When cubic zinc indium selenide (space group #227) is calculated with r2SCAN+rVV10, the formation enthalpy is -0.71 eV/atom.
When rhombohedral Ga6Al10B (space group #160) is calculated with r2SCAN, the formation enthalpy is 0.12 eV/atom.
When trigonal Fe3Al2N3 (space group #164) is calculated with r2SCAN, the formation enthalpy is -0.37 eV/atom.
We ran r2SCAN+rVV10 on tetragonal PbS3 (space group #113) and found that its formation enthalpy is -0.25 eV/atom.
We ran r2SCAN+rVV10 on hexagonal Nb3AsS3 (space group #176) and found that its formation enthalpy is -1.13 eV/atom.
When Mg2Sb4SiI8 (space group P3m1) is calculated with r2SCAN+rVV10, the formation enthalpy is -0.59 eV/atom.
We ran r2SCAN on tetragonal NbZnGaAl (space group #119) and found that its formation enthalpy is -0.31 eV/atom.
We ran r2SCAN+rVV10 on monoclinic CsAsS3 (space group #12) and found that its formation enthalpy is -0.66 eV/atom.
When tetragonal cadmium cyanamide (space group #122) is calculated with r2SCAN, the formation enthalpy is 0.04 eV/atom.
When trigonal Ba7Ca16GeBr48 (space group #157) is calculated with r2SCAN0, the formation enthalpy is -2.37 eV/atom.
When hexagonal Hf4In3AlC2 (space group #187) is calculated with r2SCAN+rVV10, the formation enthalpy is -0.59 eV/atom.
We ran r2SCAN on rhombohedral Rh2Ge3Te3 (space group #148) and found that its formation enthalpy is -0.42 eV/atom.
When RhIr2Pt4 (space group R-3m) is calculated with r2SCAN, the formation enthalpy is 0.01 eV/atom.
When Zn2NiRe2TeO14 (space group P-3) is calculated with r2SCAN+rVV10, the formation enthalpy is -1.49 eV/atom.
When triclinic rhenium ditelluride (space group #2) is calculated with rev-vdW-DF2, the formation enthalpy is -0.05 eV/atom.
We ran r2SCAN on orthorhombic Co2Cr3O12 (space group #60) and found that its formation enthalpy is -1.57 eV/atom.